Simulation summary

Hf$_7$Rh$_6$ in R$\bar{3}$m, No. 166
functional: MACE-MPA-0 (machine-learned potential)
single-crystal elastic constant C44: 32.22 GPa
ν$_H$: 0.343
polycrystalline longitudinal sound velocity: 4.127 km/s
v$_t$ (polycrystal): 2.019 km/s
θ$_D$ from the mean sound velocity: 257.9 K

Ga4Al4Se7S in P3m1, at 1.5 GPa
functional: rVV10
computed band gap: 0.7 eV

Hg3GeO4 in P1
functional: LDA
electron effective mass: 0.59 m_e

C$_{22}$H$_{18}$Cl$_2$N$_2$Pd in P$\bar{1}$, No. 2, P = 6 GPa
functional: MN15
computed E$_g$ (direct): 5.360 eV